Simulation summary

1. Pb4TeSSe2(110) surface (P4mm), 9.2 Å thick: PET-MAD-S 1.6 (machine-learned potential) specific surface energy 0.25 J/m^2
2. CoAl2(001) surface (I4/mmm), 12.4 Å thick: PBE specific surface energy 1.66 J/m^2